When TaGa2Al3 (P-4m2) is calculated with DFT (PBEsol), the compression modulus is 103 GPa.

We ran DFT (PBEsol) on thortveitite-type lutetium pyrosilicate and found that its compression modulus is 154 GPa.

We ran DFT (PBEsol) on rhombohedral BaLi4P2 (R-3m, No. 166) and found that its compression modulus is 42 GPa.

We ran DFT (PBEsol) on cubic SnCuPdSc (F-43m, No. 216) and found that its compression modulus is 128 GPa.

When hexagonal AlTaTiN (P-6m2, No. 187) is calculated with DFT (PBEsol), the compression modulus is 190 GPa.

When HgBe2S2Se (R3m) is calculated with PET-OMAD-S (machine-learned potential), the compression modulus is 69 GPa.

When trigonal Nb2TiSi2C5 (P3m1, No. 156) is calculated with DFT (PBEsol), the compression modulus is 200 GPa.

We ran PET-OMat-S+D3(BJ) (machine-learned potential) on tetragonal GaAuTe2 (I-42d, No. 122) and found that its compression modulus is 53 GPa.